When Ga4AlAsBi4 in R3m (on the lattice of Ga4AlAsSb4) is calculated with HSEsol, the calculated band gap is 0.00 eV.

We ran PBEsol on CuAl3Sb2Te2 in P-4m2 and found that its calculated band gap is 0.82 eV.

We ran HSE06 on Cu2ZnSiSe2Te2 in Fmm2 and found that its calculated band gap is 1.01 eV.

We ran r2SCAN+D4 on ordered Mg0.5Zn0.5S in Pna21 (+1% biaxial strain in the (001) plane) and found that its calculated band gap is 3.43 eV.

When MnPt5Fe2 in I4/mmm is calculated with PBEsol+DMFT (remark: not the ground state), the calculated band gap is 0.00 eV.

When MoSi2-type Au2Al in I4/mmm (+1% biaxial strain in the (001) plane, other dimensions held) is calculated with rSCAN, the calculated band gap is 0.00 eV. When unstrained Au2Al (phase not stated) is measured, the band gap is 0 eV (metallic, no gap).

We ran DD-RSH-CAM on Al2GaPO7 in Cm and found that its calculated band gap is 9.07 eV.

When TaTiMoRh in P4mm is calculated with SCAN, the calculated band gap is 0.00 eV.

We ran TASK on Al2PAs in P3m1 and found that its calculated band gap is 2.77 eV.

When Ag3TeF in R3 is calculated with AK13, the calculated band gap is 1.22 eV.

We ran BLYP on Ga3AsSb2 in P3m1 (on the lattice of Al3AsSb2) and found that its calculated band gap is 0.00 eV.

When Al2BP2As in P3m1 is calculated with mBJ, the calculated band gap is 1.87 eV.

We ran PBEsol+SOC on Sc2CrAuC in P4/mmm (at 4 GPa) and found that its calculated band gap is 0.00 eV.

When ordered Mg0.4Zn0.6O in I4/mmm (+1% biaxial strain in the (001) plane) is calculated with HSE06, the calculated band gap is 3.35 eV. Measurements on Mg0.4Zn0.6O (alloy, wurtzite, P63mc) find an optical gap of 4.35 eV (film, 298 K, direct-gap plot, excitonic edge, barrier layer, optical transmittance).

When BeTe in F-43m (+0.5% biaxial strain in the (111) plane) is calculated with GLLB-SC, the calculated band gap is 3.16 eV. Experimentally, unstrained BeTe (F-43m) has a band gap of 2.8 eV (indirect).

We ran OFR2 on hexagonal Fe3Sn and found that its calculated band gap is 0.00 eV.

We ran SCAN+rVV10 on In3GaAlN5 in R3m and found that its calculated band gap is 0.40 eV.

When LaRhAs in I41md is calculated with rVV10, the calculated band gap is 0.00 eV.

When ordered Mg0.75Zn0.25Se0.5Te0.5 in R3m (on the lattice of Cd3ZnSe2Te2) is calculated with PBEsol0, the calculated band gap is 2.71 eV.

When Y2PSb in P4/mmm is calculated with HSE06, the calculated band gap is 0.00 eV.

We ran HSE06 on MoV2N in C2/m and found that its calculated band gap is 0.00 eV.

We ran HSE06 on ordered In0.5Al2.5N2P in P3m1 (on the lattice of GaAl5N4P2) and found that its calculated band gap is 0.00 eV.

We ran HSE06 on Cd4SnSSe4 in R3m (on the lattice of Pb4SnSSe4) and found that its calculated band gap is 0.93 eV.

We ran PBEsol on Fr2AsOCl4F in I4mm (-2.4% uniaxial strain along [001]) and found that its calculated band gap is 1.83 eV.

When MgCuTe2 in Amm2 is calculated with HSE06, the calculated band gap is 0.00 eV.

We ran HSEsol on W3Ti in Pm-3n and found that its calculated band gap is 0.00 eV.

When LiIn2SbTe2 in I-4m2 (+1.5% biaxial strain in the (110) plane, other dimensions held) is calculated with TM, the calculated band gap is 0.62 eV.

We ran HSE06 on Rb2InBiBrCl5 in P1 and found that its calculated band gap is 2.80 eV.

When Cs2SeI4 in I4/mmm (+3% biaxial strain in the (001) plane, other dimensions held) is calculated with TM, the calculated band gap is 1.75 eV.

We ran HISS on Ga4BNP4 in Cm and found that its calculated band gap is 1.52 eV.

When Ir2Cu2Pt in C2/m is calculated with HSE03, the calculated band gap is 0.00 eV.

When TiCu2Ga in P4/mmm is calculated with rev-vdW-DF2, the calculated band gap is 0.00 eV.